DFT results

Formula	System	Method	Remark	Mean static relative permittivity	Total (electronic + ionic) out-of-plane dielectric constant	Static dielectric constant ε0 in the a direction	b-axis static dielectric constant	Static dielectric constant along c
Sr-site-substituted SrTiO₃ in the perovskite structure (4 Ca per 8 f.u.)	one quasi-random cell, (001) film at +1% biaxial strain, space group Pm, pseudocubic axes a ≤ b, single domain at 0 K and fixed strain	DFT (LDA)	the same calculation in r2SCAN+rVV10 missed its lab check; the perovskite cell's tilts and polarity may come from its cation order; for one orientation of the dopants; the cell is polar, so this may be a frozen ferroelectric's response; omits the quantum motion that keeps real SrTiO3 non-polar	97.7	83.4	40.9	169	83.4